Computed values

Crystal	Space group	Method	Formation energy from the elements [eV per atom]	measured
GeS4Sc2	Pnma	r2SCAN	-1.58	-
NdO4V	I41/amd	r2SCAN	-3.25	-
wadeite-type O9Rb2Si3Sn	-	r2SCAN	-2.68	-
AgF3Pd	P21/m	r2SCAN	-1.32	-
AlAu	Pnma	r2SCAN	-0.40	AlAu (β): formation enthalpy = -77.4 kJ/mol, or -0.401 eV/atom
Ag2RuF6	C2/m	r2SCAN	-1.67	-
O7Sn2Zn3	Cmc21	r2SCAN	-1.70	-
CdCu2S2Se2Si	C2	r2SCAN	-0.55	-